We ran revTPSS on trigonal CaSnPbCl6 [P312, #149] (biaxially strained by -1.2% in the (0001) plane) and found that its conduction-band effective mass is 0.61 m0.